DFT results

gahnite (ZnAl$_2$O$_4$), -1% uniaxial deformation along [110] by PBEsol → average electron effective mass 0.35 mₑ
Ba$_2$Mo$_2$CO$_5$ (space group P4/mmm, no. 123) by PBEsol → formation energy per atom -2.02 eV per atom